ferroelectric orthorhombic hafnium oxide, Si_Hf-Si_Hf associate, charge -1, spin 1/2, about C1 symmetry, nucleus: Si with 3 O at 1.65 to 1.69 Å, part of the defect and with the most spin by PBEsol on HSE06 geometries (remark: this charge is never the stable one; the electron may be partly the host's own) -> net spin on the atom (in its Voronoi cell) 0.572 electrons